DFT results

trigonal PtSeTe in #156 (biaxial ε<sub>∥</sub> = -3.6%, (10-10) plane) was studied in LDA, where its density of states within about 0.2 eV of the Fermi level equals 0.349 states/eV per atom.
Sn3SiO8 in R-3 (+1% biaxial strain in the (0001) plane, other dimensions held) was studied in GGA-PBE, where its computed band gap equals 1.16 eV.
Within PBE+D3, tetragonal BaO<sub>2</sub>SSn in #123 (remark: doubtful) is found to have a density of states within about 0.2 eV of the Fermi level of 0.145 states/eV per atom.
Within WC, Ti2CdPb in Pmmm (+1.5% biaxial strain in the (001) plane) is found to have a lowest optical phonon at the zone centre (negative if imaginary) of 69.06 cm⁻¹.